{"formula": "SeV", "case": "thin (112̄0)-oriented layer, ~7 Å thick", "xc": "DFT (PBE)", "remark": "not the ground state", "calculated bandgap [eV]": 0.00}
{"formula": "tetragonal AlGeNa", "sg": "P4/nmm", "case": "(100) surface, film 12.4 angstroms in thickness", "xc": "MS2", "work function Φ [eV]": 3.29}
{"formula": "cubic ordered PbTe₀.₂₅Se₀.₇₅", "sg": "Pm3̄m", "xc": "GFN1-xTB (tight binding)", "mean atomic volume [Å^3/atom]": 27.2}
{"formula": "rhombohedral AlC₂LiO₆", "sg": "R3̄", "xc": "DFT (LDA)", "calculated largest E_g near the Fermi energy [eV]": 4.585, "calculated gap between the highest occupied and lowest unoccupied levels [eV]": 4.585}
{"formula": "Fe₃Pt", "case": "thin (111)-oriented layer, approx. thickness 9 Å, Os instead of the outermost Fe", "xc": "DFT (r2SCAN)", "magnetization M [μB/atom]": 1.16}
{"formula": "face-centered cubic Cu", "case": "(001) surface, film 10.9 angstroms in thickness", "xc": "SevenNet-0 (machine-learned potential)", "γ_surf [J m⁻²]": 1.48, "experiment": "Cu (Fm-3m): mean surface energy 1.75 J/m² (in ultra high vacuum or helium)"}
{"formula": "orthorhombic BrClO₂V₂", "sg": "Pmm2", "case": "two-dimensional crystal, 2L", "xc": "PBE+D3(BJ)", "mean nearest-neighbour distance [Å]": 2.108, "geometric thickness (center to center of the outermost atoms) [Å]": 13.45, "average layer-to-layer distance [Å]": 8.118}
{"formula": "In2GaPAs2", "sg": "Imm2", "case": "(010) surface, 8.3 Å film", "xc": "PBE+D3", "calculated E_g (direct) [eV]": 0.988}
{"formula": "InGaSe2", "sg": "P-3m1", "case": "sheet, 1 layer", "xc": "PET-OMat-S+D3(BJ) (machine-learned potential)", "enthalpy of formation [eV atom⁻¹]": -0.44}
{"formula": "wurtzite InP", "case": "(101̄0) surface, film 7.3 angstroms in thickness", "xc": "DFT (PBE)", "γ_surf [J m⁻²]": 0.49, "experiment": "InP (F-43m): surface energy 0.86 J/m² ((110) face, fracture surface energy)"}
{"formula": "3R-MoSe₂", "sg": "R3m", "case": "two-dimensional crystal, layer count 1", "xc": "rev-vdW-DF2", "ionization potential (IP) [eV]": 5.54}
{"formula": "rhombohedral AlCu₂InO₄", "sg": "R3̄m", "case": "neutral Cu-site vacancy (V_Cu), 32-atom supercell, referenced to the pure elements", "xc": "SevenNet-0 (machine-learned potential)", "defect formation enthalpy ΔH_f [eV]": 0.82}
{"formula": "trigonal MoN₂Ta", "sg": "P3̄m1", "xc": "SevenNet-l3i5 (machine-learned potential)", "C44 [GPa]": 56.94}
{"formula": "AlB5N6", "sg": "Cm", "case": "neutral N vacancy (site 6 of 6), 36-atom cell", "xc": "HSE06@PBE", "calculated largest E_g near the Fermi energy [eV]": 2.935, "calculated gap between the highest occupied and lowest unoccupied levels [eV]": 0.676, "total spin magnetic moment of the cell [μB]": 0.999, "maximum spin magnetic moment on a single atom [μB]": 0.043}
{"formula": "chalcopyrite CuGaS₂", "sg": "I4̄2d", "case": "neutral native Ga interstitial (Gaᵢ), 32-atom supercell, referenced to the pure elements", "xc": "LAK", "remark": "doubtful: it includes the strain energy of another functional's geometry", "defect formation enthalpy ΔH_f [eV]": 4.96}
{"formula": "tetragonal ordered Zr₀.₅Ti₀.₅O₂", "sg": "I4₁/amd", "xc": "PET-OMat-S (machine-learned potential)", "mean atomic volume [Å^3/atom]": 12.6}
{"formula": "orthorhombic HfO₄Sn", "sg": "Pnc2", "case": "(010) surface, film 7.3 angstroms in thickness", "xc": "DFT (r2SCAN)", "γ_surf [J m⁻²]": 2.14}
{"formula": "La4Hf3O12", "sg": "R-3", "xc": "MACE-MPA-0 (machine-learned potential)", "C44 [GPa]": 74.60, "highest phonon frequency at q = 0 for the cell used in the calculation [cm⁻¹]": 717.7, "Poisson's ratio (Voigt–Reuss–Hill average)": 0.287, "longitudinal wave velocity of the polycrystalline aggregate [km/s]": 5.466, "polycrystalline shear wave velocity [km/s]": 2.987, "θ_D from the mean sound velocity [K]": 413.7}
{"formula": "Y2O2Te", "sg": "I4/mmm", "xc": "DFT (PBEsol)", "remark": "doubtful", "electron effective mass [m_0]": 1.96}
{"formula": "PbZnS2", "sg": "Cm", "case": "(010) surface, 3.7 Å film", "xc": "DFT (PBE)", "ionization potential (IP) [eV]": 5.40}
{"formula": "zinc-blende AlSb", "case": "neutral Sb-site vacancy (V_Sb), 32-atom simulation cell", "xc": "DFT (PBE)", "mean outward displacement of first-shell atoms from the defect site [Å]": -0.306, "maximum host-atom displacement [Å]": 0.306}
{"formula": "monoclinic Cu₅Pt", "sg": "C2/m", "xc": "DFT (r2SCAN)", "cell length a [Å]": 10.75, "lattice parameter b [Å]": 2.692, "c [Å]": 5.231, "D_calc [g/cm³]": 11.60, "mean nearest-neighbour distance [Å]": 2.522, "lattice parameter β (conventional cell) [deg]": 104.0}
{"formula": "tetragonal Mo₂NbO₁₀V", "sg": "P4mm", "case": "neutral O-site vacancy (v_O) (next to 1 V), 28-atom simulation cell", "xc": "DFT (PBE)", "total spin magnetic moment of the cell [μB]": 2.953, "maximum spin magnetic moment on a single atom [μB]": 1.127}
{"formula": "SnSi11", "sg": "Cm", "case": "Ga substituting for Si (site 1 of 11), 4.55% Ga", "xc": "optB88-vdW", "calculated largest E_g near the Fermi energy [eV]": 0.409, "calculated gap between the highest occupied and lowest unoccupied levels [eV]": 0.000}
{"formula": "MgMn3Te4", "sg": "P-4m2", "xc": "DFT (PBEsol)", "cell length a [Å]": 4.390, "c [Å]": 12.47}
{"formula": "hexagonal SSeW", "sg": "P6̄m2", "case": "neutral S-on-Se antisite defect (S_Se) (site 1 of 2), 36-atom simulation cell", "xc": "PBE+D3(BJ)", "mean outward displacement of first-shell atoms from the defect site [Å]": -0.033, "maximum host-atom displacement [Å]": 0.033}
{"formula": "monoclinic ordered Ga₀.₄Al₀.₆", "sg": "C2/m", "xc": "DFT (PBE)", "remark": "doubtful", "D(E) averaged from about 0.4 eV below to about 0.4 eV above E_F [states/eV per atom]": 0.373}
{"formula": "rhombohedral Bi₂GeTe₄", "sg": "R3̄m", "xc": "SevenNet-l3i5 (machine-learned potential)", "remark": "doubtful: it includes the strain energy of another functional's geometry", "enthalpy of formation [eV atom⁻¹]": -0.20, "experiment": "formation enthalpy -114 kJ/mol"}
{"formula": "orthorhombic C₄Ti₂VZr", "sg": "Pmmm", "case": "Mn substitutional on vanadium (Mn_V), sublattice concentration 1/4", "xc": "DFT (PBE)", "energy of substitution [eV]": 1.67}
{"formula": "Hf2ZrAl", "sg": "Pmm2", "case": "Ta substituting for Hf (next to 4 Al, 6 Hf and 2 Zr), 1 in 16", "xc": "DFT (LDA)", "energy of substitution [eV]": 0.37}
{"formula": "orthorhombic CTa₂", "sg": "Pbcn", "xc": "RPBE", "D(E) averaged from about 0.4 eV below to about 0.4 eV above E_F [states/eV per atom]": 0.355}
{"formula": "HfS₂", "case": "two-dimensional crystal", "xc": "TPSS", "conduction band minimum below the vacuum level [eV]": 5.14}